Computed values

1. nitrided SiO2 on the (0001) and (000-1) faces of 4H-SiC, C atom (bonded to 1 O at 1.43 Å and 3 Si at 1.90 to 1.95 Å; 3.0 Å from the defect's centre; 0.8 Å into the 4H-SiC from the interface at the C face (000-1) of 4H-SiC) at interstitial H (charge +1; at the interface at the C face (000-1) of 4H-SiC) in a stack: PBEsol ΔSCF on HSE06 geometries (remark: atoms' shifts narrowly missed their lab check; one small model of the interface) core-level C 1s binding-energy shift (relative to the same atom without the defect) 0.48 eV, initial-state part of the C 1s shift (relative to the same atom without the defect) 0.51 eV, final-state (screening) part of the C 1s shift (relative to the same atom without the defect) -0.03 eV
2. Si3N4(0001) (β phase, NH2: 6.0 nm⁻², NH: 6.0 nm⁻²), C atom (in C4H12N2Sb; bonded to 3 H and N; one of 4 alike) of the adsorbed product of the step N-H* + Sb(NMe2)3 → N-Sb(NMe2)2* + HNMe2, coverage 0.67 per nm²: r²SCAN ΔSCF on r²SCAN+rVV10 geometries (remark: not checked against measurements; the product may have lower forms; less sure, as electrons probably drifted into a level that the hole pulls down) core-level C 1s binding-energy shift (relative to C bonded to 3 H and N in gaseous Sb(NMe2)3) -1.17 eV, final-state (screening) part of the C 1s shift (relative to C bonded to 3 H and N in gaseous Sb(NMe2)3) -0.88 eV
3. H-terminated Si(100)-(2×1) (one H per dimer atom), C atom (in C8H11O2Si; bonded to H and 2 C; one of 5 alike) of the adsorbed product of the step Si-H* + SiPh(OMe)3 → Si-SiPh(OMe)2* + MeOH, coverage 0.85 per nm²: PBEsol ΔSCF on r²SCAN+rVV10 geometries (remark: not checked against measurements; the product may have lower forms; less sure, as electrons probably drifted into a level that the hole pulls down) core-level C 1s binding-energy shift (relative to C bonded to H and 2 C in gaseous SiPh(OMe)3, a mean over 2 such atoms) -0.87 eV
4. ZrO2(-111) (monoclinic, hydroxylated, bridging OH at 4.5 nm⁻²), C atom (bonded to O and Co; one of 6 alike) of intact adsorbed dicobalt hexacarbonyl tert-butylacetylene, coverage 0.75 per nm²: HSE06 ΔSCF on r²SCAN+rVV10 geometries (remark: not checked against measurements; at best metastable, as a reacted form is lower; less sure, as electrons probably drifted into a level that the hole pulls down) core-level C 1s binding-energy shift (relative to C bonded to O and Co in gaseous CCTBA, a mean over 6 such atoms) -0.64 eV
5. aminated monoclinic HfO2(001) with 3.8 × 10¹⁴ cm⁻² bridging NH2 and 3.8 × 10¹⁴ cm⁻² bridging OH, C atom (bonded to H, N and C; one of 2 alike) of intact adsorbed pyridine, coverage 0.95 per nm²: PBEsol ΔSCF on r²SCAN+rVV10 geometries (remark: not checked against measurements; the surface is metastable, as it has a lower form; less sure, as electrons probably drifted into a level that the hole pulls down) core-level C 1s binding-energy shift (relative to C bonded to H, N and C in gaseous pyridine) -0.83 eV
6. SiO2(101) (α-cristobalite, single SiOH: 4.9 nm⁻²), C atom (in C12H21O5Ti; bonded to 3 C and Ti; C-C 1.46 to 1.53 Å, C-Ti 2.18 Å) of the adsorbed product of the step O-Ti(C5Me5)(OMe)2* + O3 → O-Ti(OMe)2(C5Me5O3)* (earlier: Ti(C5Me5)(OMe)3 binds at O-H and loses OMe as MeOH), coverage 0.61 per nm²: PBEsol ΔSCF on r²SCAN+rVV10 geometries (remark: not checked against measurements; the product may have lower forms) core-level C 1s binding-energy shift (relative to C bonded to 3 C and Ti in gaseous Ti(C5Me5)(OMe)3) -0.08 eV
7. clean (111) surface of iridium, C atom (in C2H5N; bonded to 2 H and N, and to Ir of the surface) of the adsorbed product of the step NMe2* → MeN=CH2* + H* (earlier: NMe2 is adsorbed alone), coverage 0.98 per nm²: PBEsol ΔSCF on r²SCAN+rVV10 geometries (remark: not checked against measurements; the product may have lower forms) core-level C 1s binding-energy shift (relative to C bonded to 3 H and N in gaseous HNMe2, after adding the adsorbate-free surface's work function) -1.61 eV
8. Ru(0001)-(2×2) with 0.25 ML of O in hcp sites, C atom (bonded to H, 2 C and Hf; one of 5 alike) of intact adsorbed HfCp(NMe2)3, coverage 0.99 per nm²: RPBE ΔSCF on r²SCAN+rVV10 geometries (remark: not checked against measurements) core-level C 1s binding-energy shift (relative to C bonded to H, 2 C and Hf in gaseous HfCp(NMe2)3, after adding the adsorbate-free surface's work function) -0.25 eV
9. clean (110) surface of tantalum, C atom (bonded to H and 2 O, and to Ta of the surface) of intact adsorbed HCOOH, coverage 0.81 per nm²: r²SCAN ΔSCF on r²SCAN+rVV10 geometries (remark: not checked against measurements) core-level C 1s binding-energy shift (relative to C bonded to H and 2 O in gaseous HCOOH, after adding the adsorbate-free surface's work function) -3.81 eV, initial-state part of the C 1s shift (relative to C bonded to H and 2 O in gaseous HCOOH, after adding the adsorbate-free surface's work function) 0.58 eV, final-state (screening) part of the C 1s shift (relative to C bonded to H and 2 O in gaseous HCOOH, after adding the adsorbate-free surface's work function) -4.39 eV
10. bare AlN(10-10) surface, C atom (bonded to 3 H and Pt; C-Pt 2.05 Å; one of 2 alike) of adsorbed Pt(MeCp)Me3 (with a ligand detached from its metal), coverage 1.08 per nm²: PBEsol ΔSCF on r²SCAN+rVV10 geometries (remark: not checked against measurements; partly dissociated, with a bond stretched by over 18%) core-level C 1s binding-energy shift (relative to C bonded to 3 H and Pt in gaseous Pt(MeCp)Me3) -0.31 eV
11. clean surface of Al2O3 in the amorphous phase, C atom (bonded to 3 H, and to Al of the surface) of intact adsorbed GaMe3, coverage 0.90 per nm²: HSE06 ΔSCF on r²SCAN+rVV10 geometries (remark: not checked against measurements; one small patch, and a learned potential made the glass; partly dissociated, with a bond stretched by over 18%; at best metastable, as a reacted form is lower) core-level C 1s binding-energy shift (relative to C bonded to 3 H and Ga in gaseous GaMe3) 0.15 eV
12. clean (110) surface of tungsten, C atom (bonded to 2 H and C, and to 3 W of the surface) of intact adsorbed C2H4, coverage 0.88 per nm²: RPBE ΔSCF on r²SCAN+rVV10 geometries (remark: not checked against measurements) core-level C 1s binding-energy shift (relative to C bonded to 2 H and C in gaseous C2H4, after adding the adsorbate-free surface's work function) -1.51 eV
13. 4H-SiC, N_C-Ti_Si, 4H polytype, charge +1, on the C site with 4 Si at 1.88 to 1.90 Å and the Si site with 4 C at 1.88 to 1.89 Å, atom: C with 3 Si at 1.87 to 1.88 Å and 1 Ti at 1.98 Å, 2.0 Å from the defect: r²SCAN ΔSCF (remark: such values missed their lab check) core-level C 1s binding-energy shift (relative to the same site in the perfect crystal) 0.02 eV, core-level C 1s binding-energy shift (relative to the mean over C's sites in the perfect crystal) 0.00 eV, initial-state part of the C 1s shift (relative to the same site in the perfect crystal) 0.20 eV, final-state (screening) part of the C 1s shift (relative to the same site in the perfect crystal) -0.18 eV
14. clean (0001) surface of cobalt, C atom (in CH3Zn; bonded to 3 H and Zn) of reacted ZnMe2 (split into CH3Zn (on Co) and CH3 (on Co)), coverage 1.19 per nm²: RPBE ΔSCF on r²SCAN+rVV10 geometries (remark: not checked against measurements; other products may be lower; the hole is probably overscreened in this small cell; a charge-transfer final state, so the main line may lie higher) core-level C 1s binding-energy shift (relative to C bonded to 3 H and Zn in gaseous ZnMe2, after adding the adsorbate-free surface's work function) -1.60 eV
15. hydroxyl-covered anatase TiO2(001) with a terminal OH density of 4.7 × 10¹⁴ cm⁻², C atom (bonded to 3 H and O; one of 4 alike) of intact adsorbed Hf(OMe)4, coverage 0.78 per nm²: r²SCAN ΔSCF on r²SCAN+rVV10 geometries (remark: not checked against measurements; the real surface's full reconstruction is left out) core-level C 1s binding-energy shift (relative to C bonded to 3 H and O in gaseous Hf(OMe)4) -0.18 eV, initial-state part of the C 1s shift (relative to C bonded to 3 H and O in gaseous Hf(OMe)4) 1.17 eV, final-state (screening) part of the C 1s shift (relative to C bonded to 3 H and O in gaseous Hf(OMe)4) -1.35 eV
16. bare TiN(100) surface, C atom (in C4H10AlO; bonded to 3 H and C; one of 2 alike) of the adsorbed product of the step AlMe2(OiPr) → AlMe(OiPr)* + Me*, coverage 0.86 per nm²: RPBE ΔSCF on r²SCAN+rVV10 geometries (remark: not checked against measurements; the program warned about the relaxation's electronic state; the product may have lower forms; the hole is probably overscreened in this small cell; a charge-transfer final state, so the main line may lie higher) core-level C 1s binding-energy shift (relative to C bonded to 3 H and C in gaseous AlMe2(OiPr), after adding the adsorbate-free surface's work function) -1.39 eV